formula, symmetry, case, method, remark, surface energy σ [J/m2]
monoclinic Pd2InSb(010) surface, P21/c, 9.4 Å thick film, PBEsol, doubtful: this method may have relaxed the cell to another structure than the given one, 1.0